Task: estimate the r2SCANh result for CdMgSe<sub>2</sub> (space group Pmc2<sub>1</sub>).
Answer: theoretical E<sub>g</sub> (direct) 2.68 eV, crystallographic density D<sub>x</sub> 4.46 g cm⁻³ and decomposition energy ΔE<sub>d</sub> (compound minus competing phases) 2 meV/atom